formula  space group  case  functional  remark  result  experimental value
Ag  C2/m  (100) surface, 10.3 Å film  PBE+D3(BJ)  doubtful: it includes the strain energy of another functional's geometry  surface energy γ 1.46 J/m2  Ag (Fm-3m): mean surface energy = 1.14 J/m² (crystal-vapor)
PdNiGeSi  #11  (0 1 0) surface plane, 6.9 Å film  DFT-PBE  -  vacuum work function 4.56 eV  -